Compound; Space group; Case; Method; Remark; Result
gas-phase reaction Al(CH3CH(CH3)O)(C2H5)2 → Al(C2H5)2(CH3) + CH3CHO; -; -; PBE0-D3(BJ); -; "ν_imag of the transition state (magnitude) 240 cm-1; C···C distance in the TS, breaking bond 2.354 Å; r(Al···O) of the scissile bond in the transition structure 1.898 Å; Al-C separation at the saddle point for the nascent bond 2.083 Å"
clean (111) facet of Cu; -; "reaction HfCp(NMe2)3 → C11H22HfN3* + H* (by C-H scission; HfCp(NMe2)3 = (cyclopentadienyl)tris(dimethylamido)hafnium) at a full inhibitor layer of trichloro(propyl)silane (bound by Si(nPr)Cl3 → SiC3H7Cl2* + Cl*; 2.0 per nm²), less one molecule per cell,, 10 Pa gas pressure, 1.48 nm² cell"; transition-state theory on rev-vdW-DF2//r2SCAN+rVV10; "not checked against measurements; an unconfirmed saddle; assumes that the H is carried off; the inhibitors move aside, over an unknown barrier; with estimated vibrations"; "base-10 logarithm of the per-site net rate in s⁻¹ at 150 °C, assuming no competing reactions 4.1; base-10 logarithm of the per-site net rate in s⁻¹ at 250 °C, assuming no competing reactions 3.7; base-10 logarithm of the per-site net rate in s⁻¹ at 350 °C, assuming no competing reactions 2.8"
gas-phase reaction Ag(hfac)(PH3) → Ag(hfac) + PH3; -; hfac: hexafluoroacetylacetonato; ωB97M-V//PBE0-D3(BJ); not checked against measurements; "bond strength as the dissociation enthalpy at T = 298 K 112.6 kJ/mol; ΔG (298 K, 1 bar) 75 kJ/mol; ΔG (500 K, 1 bar) 48 kJ/mol; ΔG (700 K, 1 bar) 20 kJ/mol"
N1 Ti2; No. 136; Li-on-Ti substitution (Li(Ti)); optB86b-vdW on r2SCAN geometries; not checked against measurements; solution energy of Li relative to bulk Li and bulk Ti 2.03 eV
bare NiAl(110); -; "O atom (bonded to O, and to Al and Ni of the surface; one of 2 alike) of intact adsorbed O3, coverage 1.08 per nm²"; RPBE ΔSCF on r2SCAN+rVV10 geometries; "its lab check passed, but had no case like this; at best metastable, as a reacted form is lower"; O 1s BE (vs. E_F, one-point calibration to experiment) 531.41 eV
gaseous Os(OH)4; -; name: tetrahydroxoosmium; ωB97M-V//ωB97X-D3(BJ); a ground state's spin is unsure; "ΔE_relax (cation, neutral geometry → cation geometry) -1.11 eV; ΔE for anion relaxation from the neutral equilibrium structure -0.54 eV"
amorphous InGaZnO4; -; "O atom (bonded to 2 In and 2 Ga; 3.67 Å from the defect) at interstitial H (charge -1; as H on metal; nearest metals Zn at 1.7 Å, Ga at 1.7 Å, Zn at 2.7 Å, Ga at 3.2 Å and Ga at 3.2 Å)"; LAK on r2SCAN geometries; "such values missed their lab check; a learned potential made the glass; usually not the lowest form at this charge"; C_Q (e²qQ/h) of ¹⁷O 2.55 MHz
amorphous mixed oxide of indium, gallium and zinc in the atomic proportions 1:2:1; -; "O atom (bonded to 1 In, 1 Ga and 2 Zn; 3.42 Å from the defect) at an O vacancy holding one H (charge -1; as H on metal; the missing O was bonded to 1 In, 2 Ga and 1 Zn; nearest metals Ga at 1.8 Å, In at 2.0 Å, In at 2.2 Å, Zn at 2.5 Å and In at 3.2 Å)"; HSE06 on r2SCAN geometries; "such values missed their lab check; a learned potential made the glass; the structure isn't a minimum in HSE06; metals trap two of the electrons, and in HSE06 such forms are almost never as stable as charge +1"; C_Q (e²qQ/h) of ¹⁷O 1.29 MHz
elementary step SiHCl* + * → SiCl* + H* on Mo₅Si₃(110) with Si termination; -; -; harmonic transition-state theory on r2SCAN+rVV10//rev-vdW-DF2; the same calculation in rev-vdW-DF2 missed its lab check on barriers; "log₁₀ of the forward rate constant k_f (s⁻¹) at 200 °C 8.2; log₁₀ of the forward rate constant k_f (s⁻¹) at 300 °C 9.0; log₁₀ of the forward rate constant k_f (s⁻¹) at 400 °C 9.5; log10(k_rev/s⁻¹) at 300 °C, per site at unit coverages 6.5"
O2 Si1; No. 152; α-quartz prototype, biaxial tensile loading, ε_xx = ε_yy, σ_zz = 0, z ⊥ (112̄0); r2SCAN; "past the peak, where the crystal may have given way; past the first instability in r2SCAN"; interatomic distance of the most elongated Si-O neighbor pair at 27% applied biaxial strain 1.969 Å
MeSO3H adsorbed on Ru(0001), with a full layer of H in fcc hollows; -; 0.99 intact molecules per nm²; r2SCAN+rVV10; -; "surface deformation energy 0.01 eV; adsorbate contribution to the deformation energy 0.02 eV; interaction term of the adsorption energy, with adsorbate and surface in their deformed geometries -0.48 eV; nonlocal dispersion contribution to the adsorption energy -0.29 eV"
the gas-phase protolysis Ir(MeCp)(cod) + HI → Ir(cod)I + MeCpH; -; MeCpH: 1-methylcyclopentadiene, cod: 1,5-cyclooctadiene; transition-state theory with Eckart tunneling on ωB97M-V//ωB97X-D3(BJ); this method missed its lab check on rates; "log₁₀ reaction probability per collision (100 °C, high-pressure limit) -14.0; log₁₀ reaction probability per collision (200 °C, high-pressure limit) -12.1; log₁₀ reaction probability per collision (300 °C, high-pressure limit) -10.8; log₁₀ reaction probability per collision (400 °C, high-pressure limit) -9.9"
rock salt GaN with Sc on 4.17% of the cation sites; -; stress-free, one quasi-random Ga46Sc2N48 cell; r2SCAN; -; lattice constant a 4.232 Å
chlorine incorporated in place of oxygen in an amorphous In-Ga-O network (In-to-Ga ratio of 2 to 1); -; E_F at the CBM, chemical potentials referenced to ½Cl₂ and ½O₂; HSE06; "a learned potential made the glass; not checked against measurements; some sites trap no further electrons"; formation energy spread (1σ) over sites at charge +1 0.33 eV
orthorhombic (Pca2_1) HfO₂(001) ferroelectric capacitor with Ti(0001) electrodes at zero bias; -; 8-cation-layer monodomain film, sharp interfaces, hcp Ti electrodes strained to the film lattice, P referenced to cubic fluorite; HSE06 band edges on the r2SCAN+rVV10 line-up; this method missed its lab check; "n-type SBH (polarization away from the interface) 1.55 eV; conduction-band offset from the electrode Fermi level (P toward the interface) 1.21 eV; p-type Schottky barrier with polarisation pointing away from the interface 4.57 eV; hole barrier height for polarization directed toward the interface 4.92 eV"
atomic F adsorbed on TiN(111), with a full layer of F in the places of the next N; -; surface coverage 1.08 /nm²; r2SCAN+rVV10; "an idealized termination; a bond of the surface opens"; "surface deformation energy 2.13 eV; interaction term of the adsorption energy, with adsorbate and surface in their deformed geometries -6.26 eV; nonlocal dispersion contribution to the adsorption energy -0.12 eV; zero-point energy change upon adsorption (ΔZPE) 0.06 eV; largest harmonic wavenumber of the adsorbed species 487 cm-1"
gaseous InFCl2; -; name: dichlorofluoroindium; ωB97M-V without VV10//ωB97X-D3(BJ); not checked against measurements; orientationally averaged static electronic polarizability 9.03 Å3
gas-phase dissociation nBuSH → CH3CH2CH2CH2S + H; -; parent molecule: 1-butanethiol; PBE0-D3(BJ)//ωB97X-D3(BJ); not checked against measurements; bond dissociation energy D_0 3.54 eV
Y-doped layered hexagonal Al₀.₇₅Sc₀.₂₅N (16.7% of cation sites, layers held flat); -; -1% biaxial strain relative to the wurtzite phase's (0001) plane, one Al₂₈Sc₁₂Y₈N₄₈ SQS cell; PBEsol; not checked against measurements; relative energy with respect to the wurtzite film 246.5 meV per formula unit
solution reaction HF + Si(OH)₃(OGe(OH)₃) → Si(OH)₄ + GeF(OH)₃ (solvent: water); -; pure water as a continuum only, non-dissociated solutes at 1 mol/L; DLPNO-CCSD(T)/CBS//B3LYP-D4 plus ωB97M-V/SMD solvation; "checked against only a few measurements; the continuum hydrates HF too weakly"; ΔG of reaction (25 °C) -22.8 kJ/mol
amorphous In-Zn oxide (In:Zn = 5:1); -; "In atom (bonded to 6 O; 3.63 Å from the defect) at an O vacancy (charge +2; the missing O was bonded to 3 In and 1 Zn; nearest metals Zn at 2.5 Å, In at 2.6 Å, In at 2.7 Å, In at 2.7 Å and In at 3.0 Å)"; LAK on r2SCAN geometries; "such values missed their lab check, which had only other elements; a learned potential made the glass; the sign means little, as η is near 1"; quadrupole coupling constant C_Q of ¹¹⁵In -219 MHz
Zn,O-codoped wurtzite Al₀.₇₅Sc₀.₂₅N with 2.08% of the cation sites occupied by Zn and 2.08% of the anion sites by O; -; σ = 0, Al₃₅Sc₁₂ZnN₄₇O SQS (one configuration), homogeneous P reversal, wurtzite → h-BN-like → inverted wurtzite; r2SCAN+rVV10; "this method missed its lab check; real films switch at far lower fields"; "E_c (intrinsic, max. path slope, forward) 17.8 MV/cm; ideal coercive field from the steepest point of the switching energy profile, backward 17.2 MV/cm"
polar dissociation of an isolated CoOBr₂ molecule to CoBr₂⁺ and O⁻ by electron impact; -; -; PBE0-D3(BJ)//ωB97X-D3(BJ); "not checked against measurements; a ground state's spin is unsure"; E_th (thermochemical, 0 K) 10.35 eV
O vacancy near the interface of monoclinic HfO₂(001) on amorphous SiO₂; -; m-HfO₂, 5.9 Å from interface 2, 3×Hf coordination; HSE06; "one site in one model; shallow levels aren't counted"; "favoured charge state with the Fermi level at the valence band edge of monoclinic HfO₂ 2 e; charge state of lowest formation energy, Fermi level at the CBM of monoclinic HfO₂ -2 e"